Simulation summary

Task: estimate the HSE06 hybrid DFT result for the Ca2O3Sr (10-10) surface (P-3m1) (thickness t = 12.0 Å).
Answer: calculated smallest direct gap 1.610 eV